formula, symmetry, system, functional, calculated smallest direct gap [eV]
NaBr2F, No. 123, at 1.5 GPa, PBEsol0, 2.387